| compound | symmetry | case | method | remark | result |
|---|---|---|---|---|---|
| SiI2(CH3)2···AlH(CH3)2 product complex formed by gas-phase ligand exchange between SiHI2CH3 and Al(CH3)3 | - | singlet | PBE0-D3(BJ)//ωB97X-D3(BJ) | not checked against measurements | ΔH_298 with respect to the isolated reactants -53.9 kJ/mol |
| amorphous InGaO_x (In/Ga = 1/2) | - | O atom (neighbours Ga at 1.80 Å (which has 4 O), In at 2.10 Å (5 O), In at 2.31 Å (6 O)), defect-free, quenched sample 8, 1 eV broadening, energy scale calibrated to ZnO's measured peak | r2SCAN with a full core hole | such values missed their lab check; a learned potential made the glass | O K-edge XANES onset energy at σ = 0.25 Mb 531.87 eV; O K-edge XAS centroid (528–548 eV) 538.34 eV; location of the 1st of 3 maxima in the O K-edge absorption cross-section 533.5 eV; O K-edge absorption peak energy (2nd of 3 peaks) 537.3 eV; E_peak (O K-edge absorption, peak 3 of 3) 543.0 eV |
| a shorted capacitor of polar (Pca21) ZrO2 (001) between Ti-ended TiN(111) electrodes | - | 8 cation planes thick, rock-salt TiN strained to fit the film, abrupt single-domain model, polarization counted from cubic fluorite, with 1/2 F added for each outermost cation at its top interface, polarized toward the top interface, planes counted from the interface that the polarization points away from | r2SCAN+rVV10 | not checked against measurements | mean QTAIM charge of the cations in cation plane 7 2.64 e; mean QTAIM charge of the cations in cation plane 8 2.09 e |
| bare (110) facet of RuO2 | - | etch step *OH + *OH → *O + H2O(g) (H2O forming from OH and a neighbouring OH; once the site has reacted with 2 HBr), 1.18 nm² cell | rev-vdW-DF2//r2SCAN+rVV10 | not checked against measurements; its electronic state is in doubt; r2SCAN+rVV10's magnetism here may be an artefact; the initial surface may have a lower form | ΔE_rxn including desorption of the products 2.73 eV; reaction energy to the adsorbed products, before desorption 0.91 eV |
| rhodium | Fm-3m, #225 | freestanding 3.95-nm-thick (111)-oriented thin film, 18 atomic layers, 300 K, current along [10-1] | RPBE on rescaled r2SCAN geometries | not checked against measurements; functionals differ widely on its moments | G_ball/W 92.5 G₀/nm; ballistic conductance per unit cross-sectional area 1.79 ×10¹⁵ S/m²; per-area ballistic conductance ratio (G/A)/(G/A)_bulk 0.792; conductivity relative to bulk at the same constant relaxation time 0.660 |
| bare wurtzite ZnO(10-10) | - | C atom (in C2H5Zn; bonded to 2 H, C and Zn) of the adsorbed product of the step ZnEt2 → ZnEt* + Et*, coverage 0.75 per nm² | r2SCAN ΔSCF on r2SCAN+rVV10 geometries | not checked against measurements; the product may have lower forms | ΔEB(C 1s) vs. C bonded to 2 H, C and Zn in the free ZnEt2 molecule -0.21 eV; C 1s core-level binding energy shift, initial-state term, relative to C bonded to 2 H, C and Zn in diethylzinc vapor 0.99 eV; final-state (screening) part of the C 1s shift (relative to C bonded to 2 H, C and Zn in gaseous ZnEt2) -1.20 eV |
| amorphous InZnO_x (In/Zn = 1/1) | - | O atom (neighbours In at 2.03 Å (which has 5 O), In at 2.12 Å (5 O), In at 2.20 Å (6 O); 2.98 Å from the defect) at interstitial H (charge -1; as H on metal; nearest metals In at 1.8 Å, Zn at 2.6 Å, In at 3.1 Å, Zn at 3.1 Å and Zn at 3.1 Å) | r2SCAN ΔSCF | not checked against measurements; a learned potential made the glass; usually not the lowest form at this charge; without the cell's charged background, about 0.2 eV higher per unit of positive charge | O 1s core-level binding energy shift relative to the O average in the defect-free film -0.61 eV |
| aqueous reaction HF + H10F2N4Si4 (SMILES F[Si]1(F)N[SiH2]N[SiH2]N[SiH2]N1) → SiF3(NHSiH2NHSiH2NHSiH2NH2) | - | undissociated molecules at 1 mol/L in pure water, no explicit solvent | LC-ωPBE-D3(BJ)/SMD//B3LYP-D4 | checked against only a few measurements; the continuum hydrates HF too weakly | Gibbs free energy change for the reaction at 25 °C -25.0 kJ/mol |
| non-crystalline InGaZnO4 bearing 6.9 surface OH groups per nm² | - | reaction O-H* + GaCl3 → O-GaCl2* + HCl (first ligand exchange), 1.16 nm² cell | rev-vdW-DF2//r2SCAN+rVV10 | not checked against measurements; includes a rearrangement of the surface; one patch of a glass that a learned potential made | E_ads before reaction (negative = bound) -2.01 eV |
| solid Cr(C11H14)(CO)3 (C11H14 has SMILES CC1Cc2ccccc2C1C) | - | molecular crystal, space group P212121, 4 formula units per primitive cell | PBE0-D4//rev-vdW-DF2 | the same calculation in rev-vdW-DF2 missed its lab check on differences between like compounds | static-lattice sublimation energy 103.6 kJ/mol; sublimation enthalpy ΔH_sub at 298 K 97.8 kJ/mol; D4 dispersion contribution to the static sublimation energy 95.0 kJ/mol |
| alpha-alumina | R-3c, #167 | hafnium-nitrogen pair (Hf_{Al}–N_{O}), in its lowest form at each charge | HSE06 | the supercell may bias an open shell's anisotropy; not checked against measurements | minimum principal component of the elastic dipole tensor, charge state +1, Fermi level at the valence band maximum (positive for expansion) 15.9 eV; median eigenvalue of Pij for q = +1 and EF = Ev (positive = lattice expansion) 19.2 eV; elastic dipole tensor, max. principal value (q = +1, EF at VBM, > 0 for expansion) 24.0 eV |
| magnesium oxide | Fm-3m, #225 | boron-scandium pair (B_{Mg}–Sc_{Mg}), in its lowest form at each charge | r2SCAN | not checked against measurements | donor level (0/+) above Ev 5.02 eV; linear pressure coefficient of ε(+1/0) − E_VBM 30 meV/GPa; d(EC − ET)/dp, +1/0 level 31 meV/GPa |
| amorphous GaZnO_x (Ga/Zn = 5/1) | - | Ga atom (bonded to 5 O; 3.54 Å from the defect) at an O vacancy (charge 0; the missing O was bonded to 3 Ga and 1 Zn; nearest metals Ga at 1.4 Å, Ga at 1.8 Å, Zn at 2.6 Å, Ga at 2.8 Å and Ga at 3.5 Å) | HSE06 on r2SCAN geometries | such values missed their lab check; a learned potential made the glass; includes a lasting rearrangement of the glass | gallium-71 quadrupolar coupling C_Q 21.6 MHz |
| diamond (carbon) | - | magnesium-oxygen pair (Mg_{C}–O_{C}), charge 0, spin 1, about Cs symmetry, nucleus: Mg with 1 O at 1.73 Å and 10 C at 1.83 to 2.59 Å, part of the defect, 2.43 Å from the atom with the most spin | DD-PBE0 on HSE06 geometries | the ground state is unsure | ²⁵Mg NQCC 29.9 MHz; site spin magnetisation (Voronoi-cell integration) 0.069 electrons |
| Br-covered Si(001)-2×1 | - | neutral N atom on Si's site, 2.36 nm² cell | rev-vdW-DF2//r2SCAN+rVV10 | r2SCAN+rVV10 missed its lab check; includes a rearrangement of the surface; the dopant has lost some of that site's bonds | E(layer 2) − E(layer 9) -0.67 eV |
| amorphous In-Zn oxide (In:Zn = 5:1) | - | In atom (bonded to 5 O and 1 H; to 5 O without the defect; 1.82 Å from the defect) at an O vacancy holding one H (charge -1; as H on metal; the missing O was bonded to 3 In; nearest metals In at 1.8 Å, In at 2.1 Å, In at 2.4 Å, In at 3.4 Å and In at 3.6 Å) | LAK on r2SCAN geometries | such values missed their lab check, which had only other elements; a learned potential made the glass; it may ionize in a larger cell; metals trap two of the electrons, and in HSE06 such forms are almost never as stable as charge +1 | indium-115 quadrupolar coupling C_Q -123 MHz |